DFT results

| Crystal | System | Method | Remark | Result |
|---|---|---|---|---|
| amorphous In-Ga-Zn-O (In:Ga:Zn = 1:4:1) | O atom (bonded to 3 Ga at 1.84 to 1.89 Å), non-defective cell, melt-quench realization 6 | LAK on r²SCAN geometries | such values missed their lab check; a learned potential made the glass | ¹⁷O quadrupolar coupling constant C_Q 5.43 MHz |
| amorphous ternary oxide containing gallium and zinc in a mole ratio of 1 to 2 | O atom (bonded to 4 Zn; 2.71 Å from the defect) at interstitial H (charge -1; as H on metal; nearest metals Zn at 1.6 Å, Zn at 1.7 Å, Zn at 2.3 Å, Zn at 2.5 Å and Ga at 2.9 Å) | HSE06 on r²SCAN geometries | such values missed their lab check; a learned potential made the glass; usually not the lowest form at this charge | ¹⁷O quadrupolar coupling constant C_Q -2.73 MHz |
| amorphous ternary oxide containing gallium and zinc in a mole ratio of 1 to 5 | O atom (neighbours Ga at 1.80 Å (which has 4 O), Ga at 1.83 Å (4 O), Zn at 2.14 Å (3 O); 3.13 Å from the defect) at interstitial H (charge -1; as H on metal; nearest metals Zn at 1.6 Å, Zn at 1.8 Å, Zn at 3.1 Å, Zn at 3.2 Å and Ga at 3.3 Å) | r2SCAN | such values missed their lab check; a learned potential made the glass; usually not the lowest form at this charge | ¹⁷O quadrupolar coupling constant C_Q -4.63 MHz; asymmetry ηQ of the quadrupole coupling tensor 0.68 |
| non-crystalline InGaZnO₄ formed by cooling at 3 kelvin per picosecond | O atom (bonded to 2 In and 2 Ga at 1.89 to 2.25 Å), non-defective cell, melt-quench realization 6 | LAK on r²SCAN geometries | such values missed their lab check; a learned potential made the glass | ¹⁷O quadrupolar coupling constant C_Q -2.27 MHz |
| amorphous In-Ga-Zn oxide (In:Ga:Zn = 1:2:1) | O atom (bonded to 2 Ga and 1 Zn; 3.51 Å from the defect) at interstitial H (charge -1; as H on metal; nearest metals In at 1.7 Å, Ga at 1.8 Å, Ga at 2.5 Å, Zn at 3.1 Å and Ga at 3.4 Å) | HSE06 on r²SCAN geometries | such values missed their lab check; a learned potential made the glass; usually not the lowest form at this charge; includes a lasting rearrangement of the glass | ¹⁷O quadrupolar coupling constant C_Q 6.29 MHz |
| amorphous In-Ga-Zn-O (In:Ga:Zn = 1:3:6) | O atom (bonded to 1 In and 3 Zn; 2.65 Å from the defect) at an O vacancy holding two H (charge +2; as one H on metal and a hydroxyl; the missing O was bonded to 3 In and 1 Zn; nearest metals In at 2.2 Å, In at 2.4 Å, Zn at 2.5 Å, In at 3.1 Å and In at 3.2 Å) | r2SCAN | such values missed their lab check; a learned potential made the glass | ¹⁷O quadrupolar coupling constant C_Q -2.40 MHz; asymmetry ηQ of the quadrupole coupling tensor 0.83 |
| amorphous ternary oxide containing indium and gallium in a mole ratio of 2 to 1 | O atom (bonded to 3 In and 1 Ga; to 2 In and 1 Ga without the defect; 3.36 Å from the defect) at an O vacancy (charge +2; the missing O was bonded to 4 In; nearest metals In at 2.3 Å, In at 2.3 Å, In at 2.5 Å, In at 2.7 Å and Ga at 3.8 Å) | HSE06 on r²SCAN geometries | such values missed their lab check; a learned potential made the glass | ¹⁷O quadrupolar coupling constant C_Q 3.01 MHz |
| amorphous In-Ga-Zn-O (In:Ga:Zn = 5:1:3) | O atom (bonded to 1 In, 1 Ga and 2 Zn; 3.27 Å from the defect) at interstitial H (charge -1; as a hydroxyl; nearest metals Zn at 2.3 Å, In at 2.6 Å, Ga at 2.8 Å, In at 2.9 Å and Zn at 3.0 Å) | r2SCAN | such values missed their lab check; a learned potential made the glass; it may ionize in a larger cell; metals trap two of the electrons, and in HSE06 such forms are almost never as stable as charge +1 | ¹⁷O quadrupolar coupling constant C_Q 3.49 MHz; asymmetry ηQ of the quadrupole coupling tensor 0.39 |
| amorphous In-Ga-Zn-O (In:Ga:Zn = 2:3:1) | O atom (bonded to 4 In; 3.73 Å from the defect) at an O vacancy (charge +2; the missing O was bonded to 2 In, 1 Ga and 1 Zn; nearest metals In at 2.3 Å, In at 2.6 Å, Zn at 2.7 Å, Ga at 2.7 Å and In at 3.4 Å) | HSE06 on r²SCAN geometries | such values missed their lab check; a learned potential made the glass | ¹⁷O quadrupolar coupling constant C_Q -1.66 MHz |
| amorphous ternary oxide containing indium and zinc in a mole ratio of 5 to 1 | O atom (bonded to 3 In and 1 Zn; 3.60 Å from the defect) at an O vacancy (charge 0; the missing O was bonded to 1 In and 2 Zn; nearest metals Zn at 1.6 Å, Zn at 1.6 Å, In at 1.8 Å, In at 3.1 Å and In at 3.6 Å) | LAK on r²SCAN geometries | such values missed their lab check; a learned potential made the glass | ¹⁷O quadrupolar coupling constant C_Q 2.18 MHz |
| amorphous In-Zn oxide (In:Zn = 2:1) | O atom (bonded to 3 In and 1 Zn; 2.35 Å from the defect) at an O vacancy (charge +2; the missing O was bonded to 3 In and 1 Zn; nearest metals Zn at 2.1 Å, In at 2.4 Å, In at 2.5 Å, In at 3.0 Å and Zn at 3.7 Å) | HSE06 on r²SCAN geometries | such values missed their lab check; a learned potential made the glass; includes a lasting rearrangement of the glass; the sign means little, as η is near 1 | ¹⁷O quadrupolar coupling constant C_Q 2.29 MHz |
| amorphous In-Ga-Zn-O (In:Ga:Zn = 3:2:1) | O atom (bonded to 3 In, 1 Ga and 1 Zn at 1.96 to 2.47 Å), non-defective cell, melt-quench realization 4 | LAK on r²SCAN geometries | such values missed their lab check; a learned potential made the glass | ¹⁷O quadrupolar coupling constant C_Q -2.40 MHz |